Relaxed structures from a DFT study of In on Hf's site near the interface of amorphous HfO2 on amorphous InGaZnO4

They can include metastable forms and reference structures, such as a clean host or a free molecule. Learned potentials proposed many of the starting structures, and made any amorphous part.

A periodic cell (Ga20Hf39In21O160Zn20, net moment 1 μB), relaxed in HSE06:
260
Lattice="11 0 0 0 11 0 0 0 26.3517" pbc="T T T"
O 7.926 1.068 0.045
O 6.076 8.424 0.091
In 1.724 9.347 0.238
O 4.364 5.75 0.428
O 5.201 0.107 0.484
Ga 0.87 4.348 0.723
O 3.437 8.303 0.662
In 9.579 2.137 0.914
O 10.403 5.628 0.873
Zn 5.232 2.046 1.013
O 0.196 7.997 1.122
O 7.679 9.794 1.505
Zn 6.985 7.495 1.577
O 7.197 5.426 1.678
In 4.847 9.578 1.807
In 1.893 1.049 1.928
In 9.711 9.551 1.875
O 0.751 10.311 1.861
Zn 7.277 0.604 2.045
O 0.773 2.85 1.994
O 1.849 5.383 1.981
O 3.655 2.156 2.217
Ga 9.011 5.52 2.21
In 3.637 6.62 2.196
O 8.786 7.456 2.314
O 6.631 2.428 2.363
Ga 0.65 6.78 2.455
O 9.252 3.679 2.629
O 9.263 0.886 2.671
O 5.36 7.76 2.763
O 3.213 10.448 2.822
Zn 2.96 3.793 2.893
Zn 6.21 4.222 2.915
O 1.984 7.837 3.109
O 5.866 10.85 3.384
O 4.513 4.904 3.456
O 10.471 5.936 3.628
Ga 1.644 9.624 3.575
Zn 4.243 0.924 3.715
Zn 8.168 2.449 3.831
In 0.11 3.858 3.796
O 10.299 9.298 3.932
O 1.228 0.604 4.114
O 7.663 5.989 4.525
In 9.115 7.598 4.516
In 10.203 0.367 4.61
O 2.001 4.019 4.578
In 5.793 7.181 4.725
Ga 6.851 10.373 4.831
O 3.685 6.848 4.932
O 6.789 3.272 5.02
O 7.283 8.642 4.972
O 8.186 0.656 5.234
O 10.219 2.634 5.19
O 3.743 1.684 5.405
O 2.075 9.437 5.429
In 3.632 4.853 5.539
Ga 7.262 4.814 5.881
Zn 5.44 2.153 6.047
In 2.025 0.611 6.109
Ga 3.006 8.021 6.123
O 5.981 0.076 6.307
O 5.638 5.611 6.285
O 9.912 7.495 6.465
O 10.975 10.727 6.519
O 4.752 8.472 6.71
Zn 0.39 8.779 6.773
Ga 10.629 3.033 6.945
Ga 7.739 0.959 7.08
O 0.07 4.748 7.416
O 8.33 4.88 7.384
O 1.814 7.412 7.361
O 3.291 4.508 7.549
Ga 4.882 10.143 7.455
O 0.991 1.913 7.622
Ga 9.765 6.075 7.574
O 6.465 2.225 7.685
Zn 5.555 6.958 7.706
O 3.143 10.702 7.718
O 9.186 2.152 7.762
Zn 1.741 5.599 8.089
O 8.465 10.579 8.056
In 10.394 0.366 8.451
O 7.189 7.267 8.669
In 7.761 3.441 8.898
O 0.622 9.499 8.871
O 5.753 10.397 9.018
Zn 1.982 2.304 9.203
Ga 4.188 4.534 9.244
O 4.493 6.449 9.222
In 7.554 9.181 9.225
O 10.272 6.625 9.327
Ga 2.39 10.019 9.283
Zn 5.45 1.371 9.445
O 3.905 2.685 9.549
O 6.078 4.486 9.963
O 2.399 5.388 10.1
Ga 10.914 8.28 10.072
O 3.601 8.912 10.098
O 2.095 0.488 10.287
O 7.12 1.956 10.27
O 10.048 0.921 10.397
In 6.315 6.597 10.526
Ga 3.183 7.104 10.547
O 9.283 8.978 10.54
O 8.924 3.935 10.593
Ga 9.577 5.645 10.749
O 1.345 2.795 10.996
O 6.521 8.77 11.053
O 1.384 7.849 11.162
Ga 4.945 9.805 11.159
O 4.977 0.64 11.278
In 8.271 0.69 11.357
Zn 0.601 0.631 11.568
In 3.35 1.846 11.589
O 8.157 6.423 11.585
Zn 6.777 3.384 11.671
Ga 1.726 4.464 11.712
O 4.567 6.707 11.823
O 10.906 5.112 11.887
O 3.503 3.882 12.196
In 9.859 3.22 12.442
In 8.574 8.443 12.45
O 0.13 9.957 12.516
O 7.889 2.166 12.888
Ga 4.478 5.23 12.874
O 4.415 9.438 12.886
O 1.99 6.237 12.952
Ga 0.989 8.419 12.961
O 8.029 10.496 12.978
O 6.194 4.527 13.147
O 10.709 1.538 13.205
O 2.575 0.97 13.312
O 10.433 7.449 13.324
O 1.088 3.844 13.645
Zn 7.733 5.778 13.726
Zn 5.705 8.416 13.746
O 7.367 7.64 13.855
Zn 10.124 10.727 13.92
O 9.352 4.563 13.994
Hf 0.138 5.688 14.092
Zn 3.273 10.288 14.135
Hf 1.37 2.05 14.49
O 1.942 8.732 14.532
Hf 7.323 0.989 14.615
O 4.284 5.525 14.696
O 5.561 2.249 15.103
Hf 5.636 4.229 15.42
In 3.221 7.208 15.432
O 8.824 10.858 15.375
O 0.545 0.227 15.486
O 4.926 8.324 15.504
O 1.592 5.888 15.605
O 8.355 2.336 15.718
O 7.332 5.148 15.673
O 6.014 10.864 15.765
O 2.8 2.559 15.89
O 10.149 5.964 15.903
O 0.042 2.707 15.987
O 3.191 10.736 16.043
Hf 9.15 4.23 16.198
Hf 9.892 1.098 16.55
Hf 4.48 1.19 16.565
Hf 1.327 9.735 16.731
O 7.585 7.819 16.951
Hf 6.048 9.118 17.006
O 10.803 8.245 17.087
O 2.406 7.934 17.24
Hf 0.593 6.397 17.335
O 5.367 4.351 17.357
Hf 1.717 3.27 17.527
O 10.876 4.328 17.647
O 10.354 10.569 17.805
O 5.859 1.537 18.038
O 8.305 4.582 17.977
O 5.192 7.531 18.068
Hf 9.044 8.675 18.145
Hf 6.783 6.113 18.155
O 9.294 1.916 18.311
O 3.443 2.259 18.3
O 7.588 10.1 18.318
O 2.117 10.319 18.404
O 2.089 5.146 18.469
O 4.916 10.097 18.499
O 0.967 1.967 18.765
Hf 3.543 8.552 19.038
Hf 5.224 3.25 19.165
Hf 9.827 3.705 19.287
O 10.612 6.216 19.285
O 8.146 7.161 19.274
Hf 6.305 0.29 19.701
Hf 9.854 0.392 19.671
Hf 2.589 0.842 19.745
O 5.846 5.3 19.724
O 1.704 7.805 19.753
O 10.014 9.104 19.935
O 6.842 2.529 20.196
Hf 1.384 5.796 20.305
O 4.582 1.298 20.4
O 8.673 4.729 20.532
O 3.021 9.949 20.64
O 8.156 0.08 20.716
O 0.607 0.19 20.697
O 0.41 4.074 20.703
O 4.276 7.632 20.695
O 9.759 2.162 20.767
O 4.173 3.849 20.798
Hf 9.278 6.62 20.933
Hf 0.824 9.124 21.071
O 2.3 2.045 21.409
O 6.02 9.963 21.439
Hf 4.676 5.745 21.581
O 0.165 7.046 21.739
Hf 7.519 3.592 21.762
Hf 0.415 2.295 21.894
O 2.539 5.921 21.944
O 7.978 7.833 21.872
Hf 4.149 2.359 22.336
O 6.515 5.254 22.289
Hf 4.22 9.24 22.269
Hf 7.936 9.788 22.332
O 2.114 8.679 22.619
O 10.109 9.587 22.554
O 4.053 0.249 22.856
O 6.181 2.453 22.905
O 8.943 5.615 22.853
O 5.114 7.415 23.106
O 8.74 2.911 23.233
O 4.165 4.308 23.213
Hf 1.555 6.941 23.418
O 0.617 0.858 23.465
O 0.426 3.435 23.544
Hf 7.255 6.76 23.569
O 8.526 0.152 23.955
O 7.276 8.811 24.073
O 3.274 2.141 24.313
Hf 9.698 4.437 24.349
Hf 10.406 10.444 24.363
O 3.992 9.292 24.512
O 6.136 0.342 24.593
Hf 7.358 1.996 24.564
O 0.105 6.045 24.58
O 2.971 6.347 24.678
Hf 4.141 0.262 24.879
O 5.907 5.873 24.899
O 0.626 8.665 24.891
Hf 1.215 2.077 25.018
Hf 3.994 4.372 25.176
O 8.515 6.395 25.237
Hf 4.583 7.437 25.32
O 8.226 3.635 25.566
O 5.552 3.112 25.768
Hf 10.177 7.307 25.842
Hf 7.291 10.034 25.769
O 10.815 0.807 25.925
O 10.731 3.34 25.943
O 9.31 9.272 25.861
O 2.251 3.715 26.009
O 2.393 0.402 26.127
Zn 6.822 4.801 26.245

A periodic cell (Ga20Hf40In20O160Zn20), relaxed in r2SCAN:
260
Lattice="11 0 0 0 11 0 0 0 26.3517" pbc="T T T"
O 7.912 1.059 0.078
O 6.056 8.383 0.106
In 1.72 9.299 0.248
O 4.377 5.696 0.417
O 5.205 0.079 0.466
Ga 0.83 4.32 0.697
O 3.445 8.264 0.656
O 10.333 5.559 0.845
Zn 5.234 2.012 1.013
In 9.603 2.074 0.951
O 0.202 7.923 1.131
O 7.635 9.768 1.528
Zn 6.976 7.476 1.589
O 7.175 5.402 1.688
In 4.853 9.561 1.817
In 1.879 1.029 1.888
In 9.684 9.491 1.897
O 0.732 10.268 1.866
O 0.705 2.808 1.959
O 1.826 5.353 1.952
Zn 7.275 0.581 2.09
O 3.639 2.159 2.189
Ga 8.991 5.492 2.235
In 3.637 6.592 2.171
O 8.766 7.427 2.337
O 6.586 2.381 2.421
Ga 0.662 6.755 2.499
O 9.251 0.825 2.706
O 9.206 3.639 2.658
Zn 2.932 3.789 2.848
O 5.353 7.732 2.773
O 3.202 10.474 2.787
Zn 6.215 4.189 2.929
O 2.006 7.816 3.12
O 4.513 4.876 3.437
O 5.842 10.824 3.416
O 10.462 5.906 3.64
Ga 1.65 9.617 3.554
Zn 4.252 0.954 3.707
In 0.074 3.795 3.801
Zn 8.149 2.426 3.898
O 10.302 9.241 3.961
O 1.169 0.639 4.09
O 1.974 4.007 4.537
O 7.671 5.952 4.566
In 9.126 7.554 4.597
In 10.174 0.3 4.658
In 5.785 7.152 4.729
Ga 6.806 10.355 4.888
O 3.659 6.799 4.964
O 7.277 8.626 5.011
O 6.785 3.261 5.086
O 8.157 0.655 5.262
O 10.159 2.653 5.254
O 3.74 1.76 5.382
O 2.183 9.514 5.351
In 3.666 4.765 5.484
In 2.003 0.621 6.049
Ga 7.278 4.8 5.961
Zn 5.422 2.163 6.112
Ga 2.962 8.042 6.076
O 5.925 0.108 6.34
O 5.627 5.587 6.311
O 9.85 7.459 6.59
O 10.976 10.628 6.573
O 4.713 8.522 6.667
Ga 10.602 3.105 6.999
Ga 7.726 1.019 7.102
Zn 0.256 8.719 7.05
O 1.811 7.479 7.398
O 0.981 1.921 7.539
O 3.232 4.389 7.478
O 8.296 4.899 7.497
Ga 4.78 10.177 7.457
O 10.993 4.806 7.603
Zn 5.55 7.038 7.624
O 3.031 10.722 7.707
O 9.181 2.183 7.815
O 6.466 2.25 7.762
Ga 9.65 6.16 7.86
Zn 1.735 5.596 7.955
O 8.401 10.612 8.065
In 10.352 0.365 8.468
O 7.133 7.346 8.655
Zn 2.164 2.167 8.989
In 7.832 3.464 9.048
O 5.644 10.423 9.043
Ga 4.26 4.478 9.06
O 4.434 6.44 9.073
O 0.41 9.472 9.097
Ga 2.218 9.918 9.212
In 7.44 9.251 9.269
Zn 5.58 1.387 9.502
O 3.991 2.638 9.543
O 9.992 6.838 9.577
O 6.029 4.476 9.793
O 3.57 8.858 9.852
O 2.472 5.296 9.952
O 2.242 0.394 10.268
O 10.11 1.07 10.382
O 7.19 1.952 10.424
In 6.17 6.529 10.413
Ga 3.126 7.073 10.361
O 1.425 2.696 10.731
Ga 10.718 8.489 10.709
O 8.974 9.411 10.731
O 8.769 4.112 10.871
Ga 4.716 9.832 10.98
Ga 9.437 5.877 11.092
O 1.502 7.74 11.095
O 6.229 8.76 11.135
Ga 1.651 4.381 11.31
O 5.059 0.561 11.369
In 8.42 0.607 11.422
Zn 0.69 0.798 11.432
In 3.421 1.77 11.51
O 7.766 6.496 11.675
O 0.043 5.077 11.794
O 4.439 6.662 11.761
Zn 6.993 3.385 11.852
O 10.084 7.424 12.336
O 0.433 9.898 12.26
O 3.076 3.72 12.492
In 8.088 8.537 12.51
Ga 1.783 8.673 12.694
O 3.567 9.324 12.695
In 9.976 3.31 12.787
Ga 4.084 5.238 12.911
O 8.228 2.158 12.961
O 5.888 4.408 13.068
O 0.317 1.677 13.193
O 8.013 10.561 13.17
O 2.324 6.069 13.335
Zn 5.052 8.101 13.316
O 2.959 1.136 13.439
Zn 7.33 5.9 13.624
Hf 0.184 6.122 13.715
O 9.162 5.058 13.777
O 6.808 7.768 13.915
O 0.602 4.11 14.031
Zn 10.976 10.838 13.964
Hf 2.009 2.69 14.248
O 1.222 7.904 14.335
Zn 3.237 10.475 14.428
Hf 7.873 0.939 14.722
O 4.441 5.705 14.703
O 6.231 2.263 15.12
O 4.308 8.358 15.166
O 1.39 10.404 15.227
Hf 5.551 4.161 15.342
Hf 2.881 6.895 15.255
O 9.656 0.227 15.356
O 9.044 2.643 15.592
O 3.67 3.009 15.615
O 7.186 5.302 15.591
O 10.492 6.147 15.679
Hf 9.122 4.628 15.94
O 6.637 10.81 15.877
O 1.217 2.177 15.995
O 4.09 10.716 16.135
O 2.029 5.295 16.166
Hf 4.996 1.368 16.518
Hf 5.614 9.124 16.612
Hf 10.43 1.581 16.732
Hf 1.019 9.569 16.948
O 2.119 7.78 17.035
O 7.299 8.017 16.984
O 10.855 4.085 17.297
O 10.549 8.14 17.301
Hf 2.109 3.455 17.398
O 5.512 4.262 17.351
Hf 0.603 6.305 17.409
O 4.855 7.418 17.737
O 8.38 4.856 17.793
O 10.614 10.807 17.79
Hf 6.645 6.119 18.012
O 6.072 1.5 18.138
O 3.616 2.255 18.147
Hf 8.818 8.665 18.224
O 9.292 2.006 18.312
O 2.329 10.258 18.257
O 1.106 2.148 18.648
O 5.183 9.864 18.553
O 7.986 10.429 18.631
O 2.063 5.111 18.665
Hf 3.54 8.509 19.01
Hf 5.306 3.247 19.203
Hf 9.919 3.792 19.195
O 10.572 5.991 19.221
O 8.005 7.149 19.263
Hf 9.635 0.414 19.637
Hf 2.583 0.867 19.616
O 5.763 5.355 19.642
O 1.628 7.8 19.679
Hf 6.326 0.197 19.795
O 9.952 9.014 19.946
O 4.575 1.278 20.341
O 6.86 2.556 20.263
O 8.607 4.707 20.387
Hf 1.355 5.783 20.414
O 0.526 0.183 20.559
O 4.255 7.619 20.642
O 3.006 9.96 20.592
O 9.719 2.214 20.72
O 4.16 3.825 20.776
O 0.388 4.06 20.763
Hf 9.217 6.569 20.88
O 8.108 0.182 20.989
Hf 0.745 9.15 21.037
O 2.292 1.981 21.359
O 6.007 9.867 21.468
Hf 4.673 5.721 21.55
O 0.102 6.999 21.718
Hf 0.395 2.231 21.848
Hf 7.645 3.56 21.788
O 7.995 7.776 21.9
O 2.55 5.945 21.989
O 6.506 5.208 22.224
Hf 4.168 9.227 22.241
Hf 4.15 2.333 22.308
Hf 7.927 9.74 22.412
O 2.059 8.685 22.578
O 10.107 9.542 22.566
O 4.063 0.23 22.83
O 8.905 5.44 22.768
O 6.198 2.459 22.912
O 5.083 7.368 23.071
O 4.146 4.281 23.195
O 8.808 2.773 23.274
O 0.61 0.791 23.439
Hf 1.525 6.963 23.448
O 0.448 3.375 23.518
Hf 7.227 6.687 23.543
O 8.525 0.053 24.042
O 7.224 8.734 24.112
O 3.269 2.112 24.292
Hf 9.694 4.376 24.345
Hf 10.421 10.39 24.383
O 3.966 9.261 24.486
O 6.136 0.298 24.574
Hf 7.349 1.969 24.57
O 0.084 5.996 24.562
O 2.937 6.346 24.699
Hf 4.14 0.233 24.864
O 5.881 5.822 24.872
O 0.622 8.598 24.889
Hf 1.205 2.041 24.98
Hf 3.976 4.327 25.16
O 8.512 6.352 25.163
Hf 4.585 7.411 25.293
O 8.167 3.649 25.525
O 5.53 3.067 25.764
Hf 7.282 10.003 25.787
O 10.83 0.753 25.93
O 10.702 3.282 25.913
Hf 10.155 7.245 25.851
O 9.305 9.21 25.907
O 2.225 3.682 25.995
O 2.397 0.356 26.111
Zn 6.767 4.776 26.263
